Within DFT-r2SCAN, the (11-20) surface of Sn2GeSi (space group P3m1) (6.3 Å film, hydrogen-capped) is found to have a distance between the slab's top and bottom atomic planes, not counting H of 4.570 angstrom and a closest contact distance among atoms other than hydrogen of 2.416 angstrom.

The (11-20) surface of GeSi3 (space group #156) (3.9 Å thick hydrogen-passivated film) was studied in DFT-PBE, where its distance between the slab's top and bottom atomic planes, not counting H equals 1.939 angstrom and its closest contact distance among atoms other than hydrogen equals 2.351 angstrom.

The (11-20) surface of wurtzite SiGe (space group #186) (9.9 Å thick hydrogen-passivated film) was studied in DFT-PBE, where its distance between the slab's top and bottom atomic planes, not counting H equals 7.839 angstrom and its closest contact distance among atoms other than hydrogen equals 2.408 angstrom.

Within DFT-PBEsol, the (11-20) surface of 2H-SiC (space group P63mc) (10.8 Å film, hydrogen-capped) is found to have a distance between the slab's top and bottom atomic planes, not counting H of 9.200 angstrom and a closest contact distance among atoms other than hydrogen of 1.871 angstrom.